We ran r2SCAN on Bi3Sc5 (space group P6_3/mcm, hexagonal) and found that its bulk modulus is 71 GPa.
When Cs3As (space group P6_3cm, hexagonal) is calculated with r2SCAN+rVV10 shifted to the HSE06 gap, the refractive index at long wavelengths is 2.67, the electronic permittivity is 7.12, the refractive index at 589 nm is 2.79, the birefringence at long wavelengths is 0.076, the birefringence at 589 nm is 0.548 and the onset of direct absorption at 1 per μm is 1.24 eV.
When OsPbBa2O6 (space group P-1, triclinic) is calculated with r2SCAN, the electrons per atom (filled shells, Os 5d) is 5.0, the band centre from the Fermi level (filled shells, Os 5d) is -5.13 eV, the electrons per atom (filled shells, O 2p) is 5.0 and the band centre from the Fermi level (filled shells, O 2p) is -3.43 eV.
We ran r2SCAN on KLuP2O7 (space group P21/c) and found that its elastic constant (C46) is -1.9 GPa.
We ran r2SCAN+rVV10 on Nd2B6O10(OH)4·H2O (space group C2/c, monoclinic) and found that its electron mass (along c) is 2.6 m_e and its electron mass (along b) is 2.8 m_e.
When Mn5CrTi2B2 (space group P4/mbm, tetragonal) is calculated with r2SCAN, the volume is 11 Å³/atom.
We ran r2SCAN+U on PuPtCa2O6 (space group C2/m, monoclinic) and found that its mean Bader charge (Ca) is 1.61 e, its mean Bader charge (Pt) is 0.92 e, its mean Bader charge (Pu) is 2.61 e and its mean Bader charge (O) is -1.12 e.
We ran r2SCAN+U on BaV10O15 (space group Cmce) and found that its mean Bader basin volume (Ba) is 23.1 Å³, its mean Bader basin volume (V) is 8.0 Å³ and its mean Bader basin volume (O) is 11.8 Å³.
We ran r2SCAN on LiMgPdSn-type GaCoFeMn and found that its states at the Fermi level per eV per atom of its element (Mn 3d) is 0.29, its states at the Fermi level per eV per atom of its element (Fe 3d) is 0.74, its states at the Fermi level per eV per atom of its element (Co 3d) is 0.48, its states at the Fermi level per eV per atom of its element (Ga 4s) is 0.008 and its states at the Fermi level per eV per atom of its element (Ga 4p) is 0.12.
We ran r2SCAN+rVV10 on Al2GaBiSe6 (space group C2/c, monoclinic) and found that its computed band gap is 2.1 eV.
When ordered Ta0.5Nb2.5Ru2 (space group C2/m, monoclinic) is calculated with r2SCAN, the states at the Fermi level is 0.69 per eV per atom.
When GaNbSc (space group P4/nmm, tetragonal) is calculated with r2SCAN, the reflectance (450 nm) is 51 %, the reflectance (550 nm) is 56 %, the reflectance (633 nm) is 57 % and the reflectance (650 nm) is 59 %.
We ran r2SCAN on Ir2Y7Te2 (space group Imm2, orthorhombic) and found that its shear modulus is 32.4 GPa, its Young's modulus is 84.0 GPa, its Poisson ratio is 0.29, its density is 7.05 g/cm³, its hydrostatic bulk modulus is 67.0 GPa and its universal anisotropy index is 0.31.
We ran r2SCAN on SnNi2Sc (space group P6_3/mmc, hexagonal) and found that its mean Bader basin volume (Sc) is 10.7 Å³, its mean Bader basin volume (Ni) is 14.8 Å³ and its mean Bader basin volume (Sn) is 21.4 Å³.
We ran HSE06 on Cs5Br4F (space group I4) and found that its computed band gap is 5.5 eV.
When RuV2Ti (space group Immm, orthorhombic) is calculated with r2SCAN, the mean Bader basin volume (Ti) is 9.8 Å³, the mean Bader basin volume (V) is 12.6 Å³ and the mean Bader basin volume (Ru) is 20.6 Å³.
We ran r2SCAN+rVV10 on PuLa3Tl4S8 (space group R-3m, rhombohedral) and found that its volume is 28 Å³/atom.
When Rh2SiSb (space group Pmn2_1, orthorhombic) is calculated with r2SCAN, the formation energy is -0.6 eV/atom.
We ran r2SCAN on SnAuV2 (space group I4/mmm, tetragonal) and found that its shear modulus is 57.3 GPa, its Young's modulus is 149 GPa, its Poisson ratio is 0.30, its density is 10.3 g/cm³, its hydrostatic bulk modulus is 126 GPa and its universal anisotropy index is 2.5.
We ran r2SCAN on Sr2Ni3IrGe4 (space group P-4m2) and found that its electrons per atom (filled shells, Ge 4p) is 3.1 and its band centre from the Fermi level (filled shells, Ge 4p) is -3.29 eV.
We ran r2SCAN on SnMg2N (space group P6_3/mmc, hexagonal) and found that its resistivity times mean free path along worst axis is 65.1 ×10⁻¹⁶ Ω m².
When InAgZrMg (space group Pmmm, orthorhombic) is calculated with r2SCAN, the mean interband ε2 from 800 to 2500 nm is 24.
We ran r2SCAN on Co3FeSc4 (space group I4/mmm, tetragonal) and found that its volume is 16 Å³/atom.
When URbI2Br8 (space group P-1, triclinic) is calculated with r2SCAN+rVV10, the energy above hull is 36 meV/atom, the cohesive energy is 2.87 eV/atom, the density is 4.55 g/cm³ and the formation energy with spin-orbit coupling is -1.079 eV/atom.
When Pd8Mg2Sb (space group C2/m, monoclinic) is calculated with r2SCAN, the states at Fermi level with spin-orbit coupling is 0.37 per eV per atom.
We ran r2SCAN on LaCm2N3 (space group C2/m, monoclinic) and found that its electrons per atom (filled shells, La 5d) is 1.4, its band centre from the Fermi level (filled shells, La 5d) is -2.41 eV, its electrons per atom (filled shells, La 4f) is 0.2, its band centre from the Fermi level (filled shells, La 4f) is -1.95 eV, its electrons per atom (filled shells, Cm 6d) is 1.4 and its band centre from the Fermi level (filled shells, Cm 6d) is -2.41 eV.
When Sc2RaF8 (space group C2/m, monoclinic) is calculated with r2SCAN shifted to the HSE06 gap, the refractive index at 589 nm (at 32° from c) is 1.60, the refractive index at 589 nm (at 25° from a) is 1.61 and the refractive index at 589 nm (along b) is 1.62.
We ran r2SCAN on TcPaO5 (space group C2/c, monoclinic) and found that its site moments (Pa) is 0.06 μB and its site moments (Tc) is 1.10 μB.
When TiMn3Ag3S8 (space group R-3m, rhombohedral) is calculated with r2SCAN, the field gradient Vzz (Ti) is 0.39 ×10²¹ V/m², the field gradient's asymmetry (Ti) is 0.00, the quadrupole coupling size (Ti) is 2.35 MHz and the highest NQR line (Ti) is 0.504 MHz.
We ran r2SCAN on Ag2BaO2 (space group I4_1/amd, tetragonal) and found that its shear modulus is 21.2 GPa, its Young's modulus is 57.4 GPa, its Poisson ratio is 0.36, its density is 6.90 g/cm³, its hydrostatic bulk modulus is 59.2 GPa and its universal anisotropy index is 0.86.
We ran r2SCAN+rVV10 on SiH2Cl2 (space group Fdd2) and found that its formation energy is -0.8 eV/atom.
We ran HSE06 on PSe3Cl (space group P2_1, monoclinic) and found that its computed band gap is 2.6 eV.